amorphous Al2O3 with 7.2 OH per nm², inhibitor layer of pyridine (bound by pyridine → pyridine*), 1.11 nm² cell by optB88-vdW//r2SCAN+rVV10 (remark: r2SCAN+rVV10 missed its lab check on layers' densities and losses; one more molecule would fit; one patch of a glass that a learned potential made; the slab has a lower form) -> reaction energy per molecule for raising the grafting density from 0 to 0.9 nm⁻² -1.49 eV, reaction energy per molecule for raising the grafting density from 0.9 to 1.8 nm⁻² -0.92 eV
bare Cu(100) substrate, ordered monolayer of the carboxylic acid C7H6O2 (R-COOH → RCOO* + ½ H2, R = phenyl) by r2SCAN+rVV10 on rev-vdW-DF2 geometries (remark: not checked against measurements; a small difference, which magnifies errors) -> differential reaction energy per molecule from 3.94 to 4.51 molecules/nm² (negative = favorable) -1.5 eV, differential reaction energy per molecule from 4.51 to 5.26 molecules/nm² (negative = favorable) -1.6 eV
Cl-terminated α-cristobalite SiO2(101) (4.9 Cl/nm²), inhibitor layer of aniline (bound by aniline + Cl* → C6H6N* + HCl), 1.63 nm² supercell by ωB97M-V//r2SCAN+rVV10 (remark: r2SCAN+rVV10 missed its lab check on layers' densities and losses; this layer may not form) -> reaction energy per molecule for raising the grafting density from 3.7 to 4.3 nm⁻² -0.21 eV, reaction energy per molecule for raising the grafting density from 4.3 to 4.9 nm⁻² -0.31 eV
amorphous HfO2 surface with an OH density of 6.7 nm⁻², inhibitor layer of 1,2-ethanedithiol (bound by ethanedithiol + OH* → C2H5S2* + H2O), 1.19 nm² supercell by HSE06-D3(BJ)//r2SCAN+rVV10 (remark: r2SCAN+rVV10 missed its lab check on layers' densities and losses; one patch of a glass that a learned potential made) -> reaction energy per molecule for raising the grafting density from 0 to 0.8 nm⁻² -0.46 eV, reaction energy per molecule for raising the grafting density from 0.8 to 1.7 nm⁻² -0.49 eV, reaction energy per molecule for raising the grafting density from 1.7 to 2.5 nm⁻² -0.90 eV
clean tungsten (110) surface, inhibitor layer of butylphosphonic acid (bound by BuPO3H2 → PC4H10O3* + ½ H2), 1.48 nm² supercell by optB88-vdW//r2SCAN+rVV10 (remark: r2SCAN+rVV10 missed its lab check on layers' densities and losses) -> reaction energy per molecule for raising the grafting density from 4 to 4.7 nm⁻² -2.57 eV
bare Ru(0001), ordered monolayer of the phosphonic acid C8H19O3P (R-PO(OH)2 → RPO3H* + ½ H2, R = octyl) by r2SCAN+rVV10 on rev-vdW-DF2 geometries (remark: not checked against measurements; a small difference, which magnifies errors) -> differential reaction energy per molecule from 3.17 to 3.97 molecules/nm² (negative = favorable) -3.2 eV, differential reaction energy per molecule from 3.97 to 4.54 molecules/nm² (negative = favorable) -3.6 eV